Simulation summary

Task: estimate the DFT-r2SCAN result for Ir2MnRh [I4/mmm, tetragonal].
Answer: resistivity–mean free path product along the worst axis 11.2 ×10⁻¹⁶ Ω m²

Task: estimate the r2SCAN+rVV10 result for CuGe2Se4 [P-42m].
Answer: resistivity–mean free path product along the worst axis 35.7 ×10⁻¹⁶ Ω m²

Task: estimate the DFT-r2SCAN result for BaIr2Si2 [I4/mmm].
Answer: resistivity–mean free path product along the worst axis 35.6 ×10⁻¹⁶ Ω m²

Task: estimate the DFT-r2SCAN result for CoGeZr2 [Pmn21, orthorhombic].
Answer: resistivity–mean free path product along the worst axis 40.1 ×10⁻¹⁶ Ω m²

Q: What does DFT-r2SCAN give for MoRhV2 [Cmcm, orthorhombic]?
A: The resistivity–mean free path product along the worst axis is 12.6 ×10⁻¹⁶ Ω m² and the spin polarization of the current is -23 %.

Q: What does r2SCAN+U give for Co2O5P [I41/amd, tetragonal]?
A: The resistivity–mean free path product along the worst axis is 128 ×10⁻¹⁶ Ω m².

Q: What does DFT-r2SCAN give for Ba3O9OsRu2 [R-3m, rhombohedral]?
A: The resistivity–mean free path product along the worst axis is 118 ×10⁻¹⁶ Ω m² and the spin polarization of the current is 98 %.

Q: What does DFT-r2SCAN give for BaLaPt10 [Pmmm]?
A: The resistivity–mean free path product along the worst axis is 16.6 ×10⁻¹⁶ Ω m².

Q: What does DFT-r2SCAN give for Au4GeLa2Zn3 [P-4m2, tetragonal]?
A: The resistivity–mean free path product along the worst axis is 53.9 ×10⁻¹⁶ Ω m².

Q: What does DFT-r2SCAN give for As4HfNi2Pd2TiZr [Pm, monoclinic]?
A: The resistivity–mean free path product along the worst axis is 192 ×10⁻¹⁶ Ω m².

Task: estimate the DFT-r2SCAN result for Cu2RhY [I4/mmm, tetragonal].
Answer: resistivity–mean free path product along the worst axis 20.6 ×10⁻¹⁶ Ω m²

Q: What does DFT-r2SCAN give for LaYGaSi [Amm2]?
A: The resistivity–mean free path product along the worst axis is 42.0 ×10⁻¹⁶ Ω m² and the spin polarization of the current is 38 %.

Q: What does DFT-r2SCAN give for PbPtRb [C2/m, monoclinic]?
A: The resistivity–mean free path product along the worst axis is 194 ×10⁻¹⁶ Ω m².

Task: estimate the DFT-r2SCAN result for AlNb3Ti4 [P4/mmm, tetragonal].
Answer: resistivity–mean free path product along the worst axis 14.0 ×10⁻¹⁶ Ω m²

Q: What does DFT-r2SCAN give for NbTaW [Cmcm, orthorhombic]?
A: The resistivity–mean free path product along the worst axis is 11.1 ×10⁻¹⁶ Ω m².

Task: estimate the DFT-r2SCAN result for CoGe8Sc4 [Pmm2, orthorhombic].
Answer: resistivity–mean free path product along the worst axis 44.7 ×10⁻¹⁶ Ω m²

Task: estimate the r2SCAN+rVV10 result for Bi2In4Sn3 [C2/m, monoclinic].
Answer: resistivity–mean free path product along the worst axis 16.6 ×10⁻¹⁶ Ω m²

Task: estimate the DFT-r2SCAN result for ordered CoAs0.5P0.5 [P21/m, monoclinic].
Answer: resistivity–mean free path product along the worst axis 23.2 ×10⁻¹⁶ Ω m² and spin polarization of the current 27 %

Task: estimate the DFT-r2SCAN result for CCo2GeSc [Cmcm, orthorhombic].
Answer: resistivity–mean free path product along the worst axis 28.0 ×10⁻¹⁶ Ω m²

Task: estimate the DFT-r2SCAN result for PdTi5Zn2 [I4/mmm, tetragonal].
Answer: resistivity–mean free path product along the worst axis 138 ×10⁻¹⁶ Ω m²

Task: estimate the DFT-r2SCAN result for Ag2PdPt [R3m, rhombohedral].
Answer: resistivity–mean free path product along the worst axis 16.2 ×10⁻¹⁶ Ω m²

Q: What does DFT-r2SCAN give for Ti2MoSi2 [P4/mbm]?
A: The resistivity–mean free path product along the worst axis is 27.2 ×10⁻¹⁶ Ω m².

Q: What does DFT-r2SCAN give for BaGa2Pd2Sc [P-3m1, trigonal]?
A: The resistivity–mean free path product along the worst axis is 30.6 ×10⁻¹⁶ Ω m².

Q: What does r2SCAN+rVV10 give for AsBaBiCu [P4/nmm, tetragonal]?
A: The resistivity–mean free path product along the worst axis is 420 ×10⁻¹⁶ Ω m².